Relaxed structures from a DFT study of the gas-phase reaction CoCp2 + SiF(OSiH3)3 → CoCpF + Si(OSiH3)3(cyclo[CHCHCHCHCH]); second reactant: a molecular model of a fluoride, surface modeled: silica

They can include metastable forms and fragments. Learned potentials proposed many of the starting structures.

A free molecule (5 C, 1 Co, 1 F and 5 H atoms, quartet), relaxed in ωB97X-D3(BJ):
12
pbc="F F F"
Co -0.297 0.252 1.348
C 0.478 1.107 -0.498
H 0.794 2.148 -0.57
C 1.3 0.002 -0.118
H 2.355 0.049 0.154
C 0.502 -1.177 -0.178
H 0.833 -2.188 0.065
C -0.805 -0.805 -0.593
H -1.655 -1.479 -0.712
C -0.823 0.603 -0.789
H -1.684 1.195 -1.1
F -0.998 0.294 2.991

The products' complex (10 C, 1 Co, 1 F, 19 H, 3 O and 4 Si atoms, doublet), relaxed in ωB97X-D3(BJ):
38
pbc="F F F"
Co -1.192 0.213 1.333
C -0.247 1.954 0.558
H 0.427 2.237 1.368
C -1.619 2.171 0.526
H -2.211 2.615 1.327
C -2.082 2.059 -0.863
H -3.124 2.138 -1.177
C -1.02 1.819 -1.661
H -1.053 1.658 -2.74
C 0.239 1.741 -0.852
H 0.915 2.577 -1.111
C -2.433 -1.002 2.558
H -3.216 -1.641 2.15
C -1.05 -1.365 2.694
H -0.624 -2.328 2.414
C -0.34 -0.26 3.229
H 0.728 -0.214 3.436
C -1.266 0.816 3.322
H -1.032 1.829 3.652
C -2.575 0.338 2.962
H -3.493 0.925 2.953
F -0.949 -0.689 -0.226
Si 1.293 0.22 -1.196
O 2.633 0.835 -1.928
Si 3.633 0.172 -3.048
H 4.881 0.977 -3.077
H 3.967 -1.233 -2.693
H 3.01 0.197 -4.396
O 1.801 -0.466 0.192
Si 2.094 -1.984 0.73
H 3.389 -2.474 0.191
H 1.017 -2.923 0.337
H 2.183 -1.935 2.212
O 0.729 -0.847 -2.281
Si -0.579 -1.801 -2.598
H -0.286 -2.39 -3.935
H -1.829 -1.017 -2.722
H -0.721 -2.92 -1.641
